the gas-phase reaction PdCp(allyl) + HF → PdCpF + propene by transition-state theory on PBE0-D3(BJ) (remark: not checked against measurements; the saddle lies below the separated products; a ground state's spin is unsure; the products need a change of spin; the barrier from the reactants' complex may be much higher) -> log10(k′/s⁻¹), with k′ the pseudo-first-order rate constant at 100 Pa co-reactant and 200 °C -5.5, log10(k′/s⁻¹), with k′ the pseudo-first-order rate constant at 100 Pa co-reactant and 300 °C -4.1, log10(k′/s⁻¹), with k′ the pseudo-first-order rate constant at 100 Pa co-reactant and 400 °C -3.0
NiF2(110), reaction Ni(acac)* + F* + Hacac(g) → Ni(acac)2* + HF(g) at a top Ni atom (originally bonded to 5 F), 1.20 nm² cell by rev-vdW-DF2//r2SCAN+rVV10 (remark: not checked against measurements; crowded by its periodic images) -> reaction energy for uptake of the ligand 0.38 eV
aqueous conversion of [Co(H2O)6]³⁺ (octahedral, singlet) to [Co(H2O)6]³⁺ (octahedral, quintet) by ωB97M-V/SMD//B3LYP-D4 with no outer waters (remark: not checked against measurements) -> standard Gibbs free energy change at 25 °C 48.0 kJ/mol
β-Si3N4(0001) with 6.0 × 10¹⁴ cm⁻² OH and 6.0 × 10¹⁴ cm⁻² NH, bis(ethylcyclopentadienyl)ruthenium adsorbed, 1.50 nm² supercell by optB88-vdW//r2SCAN+rVV10 (remark: not checked against measurements; the slab has a lower form) -> molecular E_ads, negative for exothermic adsorption -1.06 eV